Calculated properties

interstitial Cu near the interface of amorphous Al2O3 on amorphous InGaZnO4, 1.2 Å into the amorphous InGaZnO4 from interface 1, bonded to 4 O at charge +3, bonded to 3 O at charge +1, Fermi level at the VBM of amorphous InGaZnO4, against fcc Cu by r2SCAN (remark: one site in one model; not converged with the cell's size; not checked against measurements) → defect formation energy in charge state +3 -1.82 eV
SiHI2 adsorbed on Si-terminated Mo3Si(110) precovered with 14.8 F per nm², supercell area of 1.35 nm² by optB88-vdW//rev-vdW-DF2 (remark: the same calculation in rev-vdW-DF2 missed its lab check on clean surfaces; the surface itself rearranges; the layer rearranges into a higher form than its reference, and a lower one may exist; the layer has a lower arrangement that the search missed; may include a further rebuilding of the surface) → formation energy E_f with respect to gaseous HI, SiH4 and H2 -1.69 eV
interstitial C near the interface of Al2O3 on 4H-SiC(0001), 0.6 Å into the amorphous Al2O3 from interface 2, the C face, (000-1), of 4H-SiC against Al2O3, bonded to 1 C + 1 O at charge +2, bonded to 1 Al + 1 C + 1 O at charge -4, Fermi level at the VBM of 4H-SiC, against graphite by HSE06 (remark: one site in one model; not checked against measurements) → defect formation energy in charge state +2 0.62 eV, defect formation energy in charge state +1 1.41 eV
CHCHCCHO on Rh(100) by r2SCAN+rVV10//rev-vdW-DF2 (remark: the same calculation in rev-vdW-DF2 missed its lab check) → formation energy E_f with respect to gaseous CH4, H2O and H2 3.67 eV
Ir(CH2CHCHCH2) on Ir(100) by rev-vdW-DF2 (remark: this method missed its lab check) → E_form (ref. Ir(s), CH4(g), H2(g)) 2.60 eV
an O vacancy near the interface of SiO2 on Si3N4 (model 2), 4.2 Å into the amorphous SiO2 from interface 1, at a site bonded to 2 Si, Fermi level at the VBM of amorphous Si3N4, against O2 molecules by HISS (remark: one site in one model; not checked against measurements) → defect formation energy in charge state +2 6.03 eV, defect formation energy in charge state +1 7.65 eV, defect formation energy in charge state 0 5.82 eV
Ga_Si near the SiO2/Al0.25Ga0.75N polar-face interfaces, 1.2 Å into the amorphous SiO2 from interface 2, the N face, (000-1), of Al0.25Ga0.75N against SiO2, at a site bonded to 1 N + 3 O, Fermi level at the VBM of Al0.25Ga0.75N, against α-Ga and Si by HSE06 (remark: one site in one model; includes a wider rearrangement of the stack; a hybrid's energy for a metal is a doubtful reference; not checked against measurements) → defect formation energy in charge state +1 1.87 eV
N on O's site near the interface of amorphous Al2O3 on amorphous InGa3Zn2O8, 6.3 Å into the amorphous InGa3Zn2O8 from interface 1, at a site bonded to 1 Ga + 2 In + 1 Zn, Fermi level at the VBM of amorphous InGa3Zn2O8, against N2 molecules and O2 molecules by HSE06 (remark: one site in one model; includes a wider rearrangement of the stack; its depth differs with its charge; not checked against measurements) → defect formation energy in charge state +2 0.31 eV
atomic carbon adsorbed on molybdenum (321) with oxygen preadsorbed at 18.9 atoms/nm², supercell area of 1.11 nm² by RPBE//rev-vdW-DF2 (remark: the same calculation in rev-vdW-DF2 missed its lab check on clean surfaces; the surface itself rearranges; the layer rearranges into a higher form than its reference, and a lower one may exist; the layer has a lower arrangement that the search missed; may include a further rebuilding of the surface) → ΔEf [CH4(g)/H2(g) reference] 0.68 eV, adsorption energy difference from the bare surface (positive if weaker) -0.66 eV
an O vacancy near the interface of GeO2 on Ge(111), 3.6 Å into the amorphous GeO2 from interface 1, at a site bonded to 2 Ge, Fermi level at the VBM of Ge, against O2 molecules by HSE06 (remark: one site in one model; not checked against measurements) → defect formation energy in charge state 0 3.10 eV, defect formation energy in charge state -1 4.69 eV, defect formation energy in charge state -2 5.89 eV
adsorbed CH2OH on Ru(0001) with preadsorbed CH2CHCH2 at 2.9 per nm², supercell area of 1.02 nm² by RPBE//rev-vdW-DF2 (remark: the same calculation in rev-vdW-DF2 missed its lab check on clean surfaces) → formation energy E_f with respect to gaseous CH4, H2O and H2 2.14 eV, adsorption energy difference from the bare surface (positive if weaker) 0.43 eV
V_O in amorphous In-Ga-Zn-O (In:Ga:Zn = 4:1:1 at. ratio), average of 6 sites, O surrounded by 3 In + 1 Ga, Fermi level set to the CBM, referenced to ½O2 by HSE06 (remark: a learned potential made the glass; not checked against measurements) → formation energy in charge state +2 2.68 eV
Si vacancy near the Si3N4/Si(111) interface, at a depth of 4.6 Å in the Si from interface 1, site bound to 4 Si, Fermi energy at the Si valence band edge, Si as reference state by HSE06 (remark: one site in one model; a nearby site is lower; a lower state of another sort isn't counted; not converged with the cell's size; not checked against measurements) → defect formation energy in charge state -2 5.88 eV
near-interface Hf_Zn in an a-HfO2/a-InGaZn4O7 stack, 2.1 Å into the amorphous InGaZn4O7 from interface 1, at a site bonded to 4 O, Fermi level at the VBM of amorphous InGaZn4O7, against hcp Hf and hcp Zn by HISS (remark: one site in one model; not converged with the cell's size; a hybrid's energy for a metal is a doubtful reference; not checked against measurements) → defect formation energy in charge state +2 -12.13 eV
cyclo[C(CHCH)CHCHCHCH]/Ni2Al3(10-11) adsorption system (Al-terminated surface) by r2SCAN+rVV10//rev-vdW-DF2 (remark: the same calculation in rev-vdW-DF2 missed its lab check) → ΔEf [CH4(g)/H2(g) reference] 7.41 eV
V_O in amorphous In-Ga-Zn-O (In:Ga:Zn = 3:2:1 at. ratio), mean of 4 O sites each with 4 In nearest neighbours, EF = E_CBM, ½O2 reference by HSE06 (remark: a learned potential made the glass; not checked against measurements) → formation energy in charge state +2 2.96 eV